DFT results

With r²SCAN+rVV10, we obtain for a ferroelectric Pca2_1 Hf₀.₅Zr₀.₅O₂(001) film sandwiched between V(110) electrodes under short-circuit conditions (8 cation planes thick, ordered alloy, bcc V strained to fit the film, abrupt single-domain model, polarization counted from cubic fluorite, polarized from bottom to top, with one O moved from the film's outermost layer into the electrode at the bottom interface, one per 79 Å², neutral cell, planes counted from the interface that the polarization points away from) (remark: not checked against measurements) a shift of the local bands in cation layer 7 caused by the defect, measured from the Fermi energy of -0.01 eV and a shift of the local bands in cation layer 8 caused by the defect, measured from the Fermi energy of -0.01 eV.